DFT results

| formula | space group | case | theory | remark | result |
|---|---|---|---|---|---|
| (0001) surface of AlN with 3/4 of the first-layer aluminum atoms bonded to NH2 and 1/4 to NH3 | - | etch step *Al + *NH2 + HF(g) → *Al-F + NH3(g) (HF turning NH2 into NH3), 1.00 nm² surface cell | transition-state theory on HSE06-D3(BJ)//r²SCAN+rVV10 | not checked against measurements; a higher saddle may lie on the way; the polar slab has an unscreened field; the saddle covers only a later part of the step | log10(r/s⁻¹) for barrier crossing per vacant site from the gas at 1 Torr and 25 °C -13.5; log10(r/s⁻¹) for barrier crossing per vacant site from the gas at 1 Torr and 250 °C -7.0; log10(r/s⁻¹) for barrier crossing per vacant site from the gas at 1 Torr and 600 °C -3.6; common logarithm of the barrier-crossing rate coefficient in s⁻¹ from the beginning of the reaction path at 25 °C -15.6; common logarithm of the barrier-crossing rate coefficient in s⁻¹ from the beginning of the reaction path at 250 °C -3.5; common logarithm of the barrier-crossing rate coefficient in s⁻¹ from the beginning of the reaction path at 600 °C 2.9 |
| wurtzite AlN with 33.3% La on the cation sublattice | - | (0001) film, biaxial strain ε = -2%, one Al32La16N48 quasirandom cell, no domain walls | r²SCAN | not checked against measurements | elastic constant C11 218 GPa; elastic constant C12 127 GPa; elastic constant C13 102 GPa; elastic constant C33 236 GPa; elastic constant C44 40 GPa |
| a free-standing (100) film of 8 cation layers cut from tetragonal (P42/nmc) ZrO2 | - | indexed on a 3.6 × 3.6 × 5.2 Å cell, with 1 H2O taken up on each face per 37 Å² cell | one-shot HSE06 on r²SCAN+rVV10 orbitals and geometries | not checked against measurements; it may have no barrier to the lower form; only metastable | formation energy relative to monoclinic P21/c bulk and gas-phase H2O at 0 K 294.5 meV per cation |
| CH3C(NH)NH2* → CH3C(N)NH2* + H* on Al/Co-terminated CoAl(110) | - | - | RPBE//rev-vdW-DF2 | - | ETS − EIS, with the adsorbed reactant as initial state 0.56 eV; ETS relative to the gas-phase reactant 0.02 eV |
| antipolar o-HfO2 (Pbca) with 3.12% of cation sites occupied by Sc and 3.12% by Ta | - | fully relaxed Hf30ScTaO64 supercell, one special quasi-random structure | r²SCAN | not checked against measurements | energy relative to the polar o-phase (Pca2_1) -15.7 meV per formula unit |
| homogeneous gas-phase silylation step SiH2Cl2 + SiHCl3 → SiHCl2SiCl3 + H2 | - | - | r²SCAN-D4//ωB97X-D3(BJ) | not checked against measurements | ΔH‡ (298 K, singlet path, vs. separated reactants) 249.3 kJ/mol |
| polar orthorhombic HfO2 (space group 29) with a cation-site Si fraction of 6.25% | - | Hf30Si2O64 SQS (one configuration), (001) film strained biaxially by -2%, collective polarization reversal, o-t-o path | r²SCAN | not checked against measurements; the tetragonal structure is distorted | energy barrier for polarization reversal 56.6 meV per formula unit; end-point energy difference of the switching path (final minus initial) at fixed dopant arrangement 11.4 meV per formula unit; switched charge density along c divided by two (Ps) 50.0 μC/cm² |
| Ag + Ta system (two neutral atoms in free space) | - | lowest state found, head-on (180° c.m. scattering), c.m. energies | scalar-relativistic LDA | not checked against measurements | r_min at 300 eV 0.954 Å; r_min at 1000 eV 0.725 Å; r_min at 3000 eV 0.534 Å |
| gas-phase electron–NiHCl collision process yielding the NiCl⁺ fragment ion, a neutral H atom and 2 free electrons | - | - | r²SCAN-D4//ωB97X-D3(BJ) | not checked against measurements | 0 K thermochemical limit for the reaction 11.53 eV |
| Rh on W's site in amorphous Ni55W45 | - | mean over sites | RPBE on r²SCAN geometries | the same calculation in r2SCAN missed its lab check; a learned potential made the glass; only 1 site gave a value; sites were chosen for an easy hop of the host's atom | ΔQ relative to W self-diffusion (ΔEm − Eb, vacancy mechanism, Eb > 0 for attraction) -0.47 eV |
| the gas-phase dissociative ionization e⁻ + GeH2Et → GeH2 + C2H5⁺ + 2 e⁻ | - | - | B2GP-PLYP-D3(BJ)//ωB97X-D3(BJ) | not checked against measurements | 0 K thermochemical limit for the reaction 10.11 eV |
| B + Kr system (two neutral atoms in free space) | - | energetically most favorable electronic state identified | scalar-relativistic r²SCAN | - | E_HOMO at R = 0.125 Å -3.44 eV; E_HOMO at R = 0.15 Å -3.38 eV; E_HOMO at R = 0.2 Å -3.35 eV; E_HOMO at R = 0.25 Å -3.38 eV; E_HOMO at R = 0.3 Å -3.26 eV; E_HOMO at R = 0.35 Å -3.09 eV |
| an O dangling bond (backed by two Hf) with Cl in place of the O near the interface of amorphous HfO2 on monolayer WS2 | - | 1.4 Å into the amorphous HfO2 from interface 2 | HSE06+D3(BJ) | one site in one model; not checked against measurements | passivation reaction energy (negative if exothermic) exchanging atoms with Cl2 molecules and O2 molecules (Fermi level at mid-gap of monolayer WS2) -0.33 eV |
| LaB6 | Pm-3m | r2SCAN structure | r²SCAN | - | Fermi velocity averaged over the Fermi surface 10.3 ×10⁵ m/s |
| homogeneous gas-phase silylation step ZrCl4 + Si2H6 → Zr(SiH3)Cl3 + SiH3Cl | - | - | transition-state theory with Eckart tunneling on CCSD(T)//ωB97X-D3(BJ) | not checked against measurements; its basis overbinds saddles with such heavy atoms, so the barrier is probably too low | log10(k∞/cm³ molecule⁻¹ s⁻¹) at 100 °C -36.2; log10(k∞/cm³ molecule⁻¹ s⁻¹) at 200 °C -31.5; log10(k∞/cm³ molecule⁻¹ s⁻¹) at 300 °C -28.5; log10(k∞/cm³ molecule⁻¹ s⁻¹) at 400 °C -26.3 |
| In-Zn-O in the amorphous phase (In:Zn at. ratio 1:1) | - | O atom (neighbours Zn at 1.97 Å (which has 4 O), In at 2.12 Å (6 O), In at 2.16 Å (6 O), Zn at 2.22 Å (5 O)), sample 2, generated by quenching, no defect introduced, smeared by 1 eV, energy axis anchored to the peak position measured for ZnO | LAK with a full core hole on r²SCAN geometries | such values missed their lab check; a learned potential made the glass | leading-edge position of the O K-edge XAS at σ_abs = 0.25 Mb 531.76 eV; O K-edge XAS intensity-weighted average energy (IWAE, 528–548 eV) 538.21 eV; O K-edge XAS peak position (1st of 2 peaks) 533.8 eV; O K-edge absorption peak energy (2nd of 2 peaks) 538.8 eV |